Simulation summary

amorphous InGaZnO₄, Ga atom (bonded to 4 O; 3.85 Å from the defect) at interstitial H (charge +1; as a hydroxyl; nearest metals Zn at 2.3 Å, Ga at 2.5 Å, Zn at 2.6 Å, Ga at 2.7 Å and Zn at 3.4 Å) / LAK on r²SCAN geometries (remark: such values missed their lab check; a learned potential made the glass) / nuclear quadrupole coupling constant C_Q of ⁷¹Ga -27.8 MHz